First-principles data

crystal, symmetry, functional, result
Al3InPAsSb2, Amm2, r2SCAN, mean distance from In to its 4 nearest neighbours 2.676 Å
AlInSe₅, "Cc, monoclinic", HSE06+D3, mean distance from In to its 4 nearest neighbours 2.609 Å; mean distance from Al to its 4 nearest neighbours 2.435 Å
ordered In₀.₅Ga₁.₅S₃, "P1, triclinic", r2SCAN, mean distance from In to its 4 nearest neighbours 2.536 Å
InAlPSb, "Cm, monoclinic", r2SCAN, mean distance from In to its 4 nearest neighbours 2.688 Å